Calculated properties

- Pt2Al3 in P-3m1, randomly placed Al vacancies, 6.0 per 100 lattice sites, or 10% of the Al sites: r2SCAN on PBEsol geometries approximate percentage of the projected density of states at EF on Al atoms 19 %, approximate percentage of the projected density of states at EF on Pt atoms 81 %